DFT results

Compound & Space group & Case & observed & Method & Remark & Result \\
\hline
Mo$_3$S$_3$Se$_2$Te & No. 8 & (001) plane strained biaxially by -0.75% & - & SCAN0 & - & theoretical electronic band gap 2.10 eV \\
Bi$_3$Cl$_4$ScSe$_4$ & No. 8 & - & - & DFT (LDA) & - & direction-averaged hole mass m$_h$ (harmonic mean) 1.395 m_e \\
Au$_3$F$_7$Si & No. 8 & - & - & DFT-HSE06 & - & theoretical electronic band gap 1.87 eV \\
Ni$_3$W$_4$ & No. 191 & - & - & DFT-HSE06 & - & electronic density of states near the Fermi level (within about 0.2 eV) 0.725 states/eV per atom \\
Mg$_2$Y & No. 139 & - & - & DFT (LDA) & - & elastic Debye temperature θ$_D$ 325.4 K \\
Mn3Ni2 & Immm & - & - & DFT-HSE06 & - & electronic density of states near the Fermi level (within about 0.2 eV) 0.344 states/eV per atom; degree of spin polarisation around E$_F$ -29.08 %; largest atomic spin magnetic moment 4.265 Bohr magnetons \\
ordered SnSe$_{0.8}$Te$_{0.2}$ & No. 71 & - & - & DFT-PBEsol & without LO-TO splitting & highest phonon wavenumber at q = 0 (without LO–TO splitting) 146 cm^-1 \\
BiLuO$_4$ & No. 15 & - & - & SevenNet-l3i5 (machine-learned potential) & without LO-TO splitting & highest phonon wavenumber at q = 0 (without LO–TO splitting) 604 cm^-1 \\
SrBiBO4 & C2/m & - & - & DFT-PBEsol & - & bulk elastic modulus 69 GPa \\
RuNiCu4 & P4/mmm & - & - & SevenNet-l3i5 (machine-learned potential) & - & frequency of the lowest Γ-point optical mode (negative values denote imaginary frequencies) 84.12 cm^-1 \\
barium hexafluoroplumbate & No. 148 & applied [1-100]–[0001] shear of +6.75% & - & DFT-r2SCAN & - & theoretical minimum direct band gap 4.065 eV \\
ordered In$_{0.25}$Al$_{0.75}$P$_{0.5}$As$_{0.5}$ & No. 8 & - & - & DFT-PBEsol & - & enthalpy of formation -0.42 eV atom⁻¹ \\
Ru2AgCu3 & Amm2 & at 6 GPa & - & AM05 & - & theoretical electronic band gap 0.00 eV \\
Ti2ZnGe3 & Amm2 & +2% biaxial strain in the (100) plane & - & DFT-PBEsol & - & frequency of the lowest Γ-point optical mode (negative values denote imaginary frequencies) 84.21 cm^-1 \\
CaPt$_2$ScTi & No. 119 & - & - & DFT-PBEsol & - & resistivity ρ at 300 K 48.3 uOhm cm \\
quartz (silicon dioxide) & No. 154 & applied [1-100]–[0001] shear of +4.5% & unstrained SiO2 (quartz, P3121): band gap 9.0 eV (approximate) & DFT-HSE06 & - & theoretical electronic band gap 7.61 eV \\
Al$_3$As$_5$BGa & No. 160 & - & - & HLE17 & - & electron band mass 0.08 m_e \\
Sb2Se2Te & R3m & -1.2% uniaxial strain along [1-100] & - & LC-ωPBE & - & theoretical electronic band gap 4.50 eV \\
Ba2CN2I2 & C2/m & - & - & DFT-r2SCAN & doubtful & electron band mass 0.90 m_e \\
Ca4BiTe2Br & I4/mmm & at 1 GPa & - & DFT-r2SCAN & - & frequency of the lowest Γ-point optical mode (negative values denote imaginary frequencies) 53.14 cm^-1 \\
ordered Cd$_{0.5}$Hg$_{0.5}$S & No. 115 & superlattice period 1 + 1 & - & DFT-HSE06 & - & theoretical electronic band gap 1.23 eV \\
tetragonal zircon BiVO4 & I41/amd & +1.6% uniaxial strain along [100] & - & DFT-HSE06 & - & theoretical minimum direct band gap 3.953 eV; energy relative to the unstrained structure 1.663 meV atom⁻¹; uniaxial stress σ (positive in tension) 2.263 GPa \\
Li2TlAsS4 & I-42m & - & - & DFT-PBEsol & - & enthalpy of formation -0.65 eV atom⁻¹ \\
TiMo2TaSi4 & Pmm2 & - & - & MS2 & - & electronic density of states near the Fermi level (within about 0.2 eV) 0.441 states/eV per atom \\